Al2Cl6/Cu(111), clean surface, 1.14 intact molecules per nm²
functional: rev-vdW-DF2
remark: the same calculation in r2SCAN+rVV10 missed its lab check; partly dissociated, with a bond stretched by over 18%; at best metastable, as a reacted form is lower in r2SCAN+rVV10
energy of adsorption, negative when adsorption is favorable: -1.37 eV

the Σ29 (520)[001] symmetric tilt grain boundary in CsCl-type NiAl
functional: DFT-r2SCAN
remark: not checked against measurements
separation energy: 3.28 J m⁻²

non-crystalline SiO2 with 4.1 surface OH groups per square nanometer, reaction O-H* + MoO2Cl2 → O-MoO2Cl* + HCl at a full inhibitor layer of butanoic acid (bound by nPrCOOH + OH* → C4H7O2* + H2O; 3.4 per nm²), 1.45 nm² supercell
functional: ωB97M-V//r2SCAN+rVV10
remark: not checked against measurements; one patch of a glass that a learned potential made; the separated products may be too high; the slab has a lower form
ΔE_r for non-interacting reactants going to non-interacting products: 0.55 eV

one H adatom on unsupported pentagonal single-layer PdS2
functional: DFT-HSE06
remark: not checked against measurements
binding energy of the free neutral atom to the sheet (positive if bound): 1.21 eV

sinoite (Si2N2O), vacant silicon site, spin-polarized, total moment 0 μB at charge state 0 and 1 μB at charge state -1, not the lowest-energy structure but a metastable one at charge state -1
functional: HISS
remark: one charge is never the lowest (negative U); such values missed their lab check
full width at half maximum of the emission band at 0 K for electron capture at charge 0: 0.76 eV
luminescence band width at 0 K for capture of a hole by the defect with charge -1: 0.75 eV

5-layer stack of BN in Ab Bc Cb Ba Ab stacking, site order: bottom to top, uppercase = anion
functional: rev-vdW-DF2
remark: not checked against measurements
unit-cell parameter frozen at the single-layer value: 2.509 Å
interlayer binding energy per unit area per interface: 21.22 meV/Å^2
electrostatic potential step Δφ across the slab (vacuum above minus below): 281.3 mV
2D polarization P_z (+z upward, normal to the layers): 2.491 pC/m

Ti-doped wurtzite GaN with Ti on 18.8% of cation sites and charge-compensating vacancies on 6.25% of cation sites, stress-free, Ga36Ti9N48 SQS supercell, one configuration, monodomain
functional: DFT (LDA)
remark: the same calculation in r2SCAN+rVV10 missed its lab check
piezoelectric tensor component d33: 5.2 pm/V
piezoelectric tensor component d31: -2.0 pm/V
piezoelectric tensor component d15: -2.5 pm/V
d33,f piezo coefficient of a clamped thin film (c-axis direction): 3.78 pm/V

NO on Al-terminated θ-CuAl2(001)
functional: optB88-vdW//rev-vdW-DF2
remark: the same calculation in rev-vdW-DF2 missed its lab check; some starts fell apart, so it may be short-lived
E_ad (negative = bound): -3.49 eV
formation energy taking NH3(g), H2O(g) and H2(g) as reference states: 0.61 eV

gaseous SnMeBr2, name: dibromo(methyl)tin
functional: B2GP-PLYP-D3(BJ)//ωB97X-D3(BJ)
remark: not checked against measurements
IE_v: 8.39 eV
AIE: 7.54 eV
EA_vert: 2.46 eV
adiabatic electron affinity: 3.18 eV
vertical detachment energy of the anion: 3.57 eV

gaseous dichlorobis(cyclopentadienyl)zirconium (ZrCp2Cl2), Cl atom (bonded to Zr; one of 2 alike), isolated molecule
functional: HSE06 ΔSCF on r2SCAN+rVV10 geometries
remark: its lab check passed, but lacked some of these elements
chlorine 2p3/2 ionisation energy referred to the vacuum level and calibrated against one measured line: 204.07 eV
Cl 2p3/2 binding energy shift relative to Cl bonded to H in gas-phase HCl: -3.32 eV

the aqueous cleavage of the Si-O bond of Si(OSiH3)2(OH)-OH (a cluster model of SiO2) by HF, 3 further explicit waters, etchant at 1 mol/L, an alternative to the lowest path found, associative path
functional: DLPNO-CCSD(T)/CBS//B3LYP-D4 plus ωB97M-V/SMD solvation
remark: this method missed its lab check
activation free energy at 25 °C (largest rise from the reactants or any earlier minimum): 74.2 kJ/mol

dissociative attachment (e + IrS → Ir⁻ + S, gas phase)
functional: CCSD(T)//ωB97X-D3(BJ)
remark: not checked against measurements; some of this molecule's thresholds have a large triples correction
thermochemical onset at 0 K: 2.56 eV

gas-phase dissociation HfMe(OMe) → HfMe + OCH3
functional: PBE0-D3(BJ)//ωB97X-D3(BJ)
remark: not checked against measurements
BDE at 0 K: 4.98 eV

non-crystalline Al2O3 with 7.2 surface OH groups per square nanometer, HfCl4 adsorbed on a full inhibitor layer of bis(dimethylamino)dimethylsilane (bound by SiMe2(NMe2)2 + H* → SiC4H12N* + C2H7N; 1.8 per nm²), cell footprint 1.11 nm², gas pressure set to 10 Pa
functional: transition-state theory on optB88-vdW//r2SCAN+rVV10
remark: not checked against measurements; one patch of a glass that a learned potential made; the slab has a lower form; with estimated vibrations
log10(θ) at adsorption-desorption equilibrium for the intact molecule, 250 °C, reactions ignored: -3.2

aqueous conversion of [Ti(C6H5O3)(OH)3(H2O)] (distorted octahedral, singlet, ligand bound by 1 carbonyl O and 1 phenolic O) to [Ti(C6H5O3)(OH)3] (trigonal bipyramidal, singlet, ligand bound by 1 carbonyl O and 1 phenolic O), balanced by liquid water; ligand, in any protonation state: maltolate
functional: PBE0-D3(BJ)/SMD//B3LYP-D4 with no outer waters
remark: not checked against measurements
ΔG° at 25 °C: -5.4 kJ/mol

polar o-phase of ZrO2 (Pca2_1) with Si substituting 6.25% of the cations and 1.56% of the O sites left vacant without charge compensation, 0 GPa, Zr30Si2O63 quasirandom supercell, single configuration, single domain, 1-axis on the long axis, 3-axis on the polarization vector as defined from cubic fluorite
functional: r2SCAN+rVV10
frozen-ion piezoelectric stress coefficient e33: 0.55 C/m²
internal-strain part of the piezoelectric stress constant e33: -2.14 C/m²
C33 (clamped-ion): 435 GPa

anatase TiO2 in #141, chromium-for-titanium substitution, ground-state configuration in each charge state
functional: DD-r2SCAN
remark: not checked against measurements
ε(+/0) − E_v: 1.28 eV
linear pressure coefficient of ε(+1/0) − E_VBM: -6 meV/GPa
pressure coefficient of E_C − ε(+1/0): 4 meV/GPa

monoclinic HfO2 (P21/c) alloyed with Y and Nb at 12.5% and 12.5% of the metal sites, respectively, unstressed, disorder represented by a single Hf24Y4Nb4O64 quasirandom cell
functional: DFT (LDA)
remark: not checked against measurements
orientationally averaged ε_∞: 5.17

one N atom replacing one O atom in amorphous In-Zn oxide (In:Zn atomic ratio 1:1), site: O, original first shell: 3 Zn at 1.92/1.96/2.04 Å + 1 In at 2.21 Å
functional: HISS
remark: a learned potential made the glass; not checked against measurements, and a related check on crystals missed; a single hole may be bound too weakly; one site in one model; includes a lasting rearrangement of the glass
effective electron correlation energy (U): -0.49 eV

half-monolayer (2×1) phase of O in triply coordinated sites on Mo(110), C atom (in CH3O; bonded to 3 H and O) of the adsorbed product of the step MeOH → OMe* + H* (MeOH dissociates at a bond to H), areal coverage of 0.89 per square nanometer
functional: r2SCAN+rVV10
remark: the product may have lower forms
length of the C–H bond: 1.09 Å
length of the C–O bond: 1.44 Å
z − z(top heavy atom of the adsorbate-free surface): 1.7 Å

product complex for the gas-phase ligand-exchange reaction IrCl3 + Zn(C2H5)2 → Ir(C2H5)Cl2 + Zn(C2H5)Cl, spin triplet
functional: ωB97M-V//ωB97X-D3(BJ)
remark: not checked against measurements; strong spin-orbit coupling is left out
ΔH(298 K) relative to separated reactants: -267.0 kJ/mol

a-In-Zn-O (cation ratio In:Zn = 1:2), O atom (bonded to 2 In and 2 Zn; 2.43 Å from the defect) at an O vacancy (charge +2; the missing O was bonded to 3 In and 2 Zn; nearest metals Zn at 2.2 Å, In at 2.4 Å, In at 2.4 Å, Zn at 2.4 Å and In at 2.6 Å)
functional: DFT-r2SCAN
remark: such values missed their lab check; a learned potential made the glass
C_Q(¹⁷O): -1.64 MHz
EFG asymmetry parameter η: 0.84

(010)-oriented NiSi (Pnma axes, b shortest) with 10.6 chlorine atoms per square nanometer adsorbed on its previously bare surface, 1.13 nm² surface cell
functional: r2SCAN+rVV10
remark: a rebuilt layer, which a real surface needn't reach; the starting surface has a lower form
mean net atomic charge (Bader) before modification, surface Ni that gains 1 added Cl neighbors: -0.41 e
mean net atomic charge (Bader) after modification, surface Ni with 1 added Cl neighbours: -0.28 e
mean d(Ni–Si) of intact back bonds, pre-modification, surface Ni receiving 1 added Cl: 2.267 Å
average backbond length to Si after the modification for surface Ni bound to 1 of the added Cl (intact backbonds only): 2.201 Å

H2SO4-mediated Si–O bond scission in the SiO2 model cluster Si(OSiH3)2(OH)-OSiH3 in water, 3 extra explicit H2O, [preassociated etchant] = 1 M, associative mechanism
functional: ωB97M-V/C-PCM//B3LYP-D4
remark: this method missed its lab check
activation free energy at 25 °C (largest rise from the reactants or any earlier minimum): 68.3 kJ/mol
decadic logarithm of the Eyring–Polanyi rate per bond in s⁻¹ at 25 °C with the pre-formed etchant complex at 1 mol dm⁻³: 0.8

Si-terminated hexagonal MoSi2(10-11) with adsorbed MoOCl
functional: optB88-vdW//rev-vdW-DF2
remark: the same calculation in rev-vdW-DF2 missed its lab check
E_ad (negative = bound): -5.43 eV
formation energy referenced to solid Mo and gas-phase HCl, H2O and H2: -2.26 eV

Si (Fd-3m) with Te on 1.56% of the Si sites (7.7×10²⁰ cm⁻³), periodic array of neutral dopants, at the undoped r2SCAN lattice, no spin-orbit coupling
functional: LAK on r2SCAN geometries
remark: not checked against measurements
ΔE_C on doping, lowest sublevel of the split edge: -0.197 eV
CB-edge spectral weight in the lowest split level: 76 %
shift of the second-lowest split CBM level upon doping: -0.026 eV
spectral weight carried by the second-lowest level arising from the conduction-band-edge splitting: 9 %
doping-induced shift of the third-lowest sublevel of the split conduction band edge: 0.310 eV
spectral weight of the third-lowest level into which the conduction band edge splits: 12 %

SiMe2Cl2 adsorbed on bare W(110), coverage 0.88 per nm², intact
functional: rev-vdW-DF2
remark: at best metastable, as a reacted form is lower in r2SCAN+rVV10
length of the shortest adsorbate-to-surface Cl-W bond: 2.74 Å

gas-phase reaction SiHCl3 → SiCl2 + HCl
functional: CCSD(T)//PBE0-D3(BJ)
remark: not checked against measurements
ΔH‡ (298 K), one step: 292.2 kJ/mol

the reaction Zn(acac)* → Zn* + acac* on Ru(0001), acac: acetylacetonate
functional: RPBE//rev-vdW-DF2
remark: this method puts whole depositions too far uphill
energy of reaction with all species adsorbed separately: -0.46 eV

Al0.75Sc0.25N in the NaCl (B1) structure containing 16.7% yttrium on the metal sites, unstressed, disorder represented by a single Al28Sc12Y8N48 quasirandom cell
functional: HSE06 on r2SCAN+rVV10 geometries
remark: this method missed its lab check
calculated band gap (counting any defect levels): 2.0 eV

a (111) superlattice of perovskite SrTiO3 and SrZrO3, 1 and 3 cation planes in turn, stress-free, space group P21/c, pseudocubic axes a ≤ b ≤ c
functional: r2SCAN+rVV10
remark: not checked against measurements
unit-cell dimension a: 4.044 Å
cell parameter along the b axis: 4.055 Å
c lattice parameter: 4.055 Å
unit-cell volume per formula unit (V/Z): 66.50 Å3
average bond angle at the anions bridging octahedra: 158.9 degrees
largest departure of a unit-cell angle from 90°: 0.1 degrees

surface-hydroxylated m-HfO2(-111) (2.3 OH_t and 2.3 OH_br per nm²), C atom (in C3H5O2; bonded to 2 O and C) of reacted EtCOOH (split into C3H5O2 (on Hf) and H (on O)), areal coverage of 0.76 per square nanometer
functional: r2SCAN on r2SCAN+rVV10 geometries
remark: other products may be lower; less sure, as electrons probably drifted into a level that the hole pulls down
final-state Bader charge of C, including the core-hole charge: 0.48 e
increase in the adsorbate's Bader electron population with the core hole (an overestimate of the charge transfer): 0.27